First-principles data

Formula	Symmetry	Method	Compression modulus [GPa]
AuNi2Sn3	P63/mmc, no. 194	SevenNet-0 (machine-learned potential)	95
CsRbAgBi	P21/m, no. 11	DFT (r2SCAN)	15
BaMgF2	R-3m	PET-MAD-S 1.6 (machine-learned potential)	49
Cu2Sc2SiGeSe8	C2, no. 5	SevenNet-0+D3(BJ) (machine-learned potential)	35
MoMn2AlB4	Pmmm	DFT (r2SCAN)	220
Cd4ZnHgSe6	P1, no. 1	SevenNet-0+D3(BJ) (machine-learned potential)	51
CoNiCu3	Imm2, no. 44	SevenNet-l3i5 (machine-learned potential)	199
AgInSTe	R3m, no. 160	DFT (r2SCAN)	48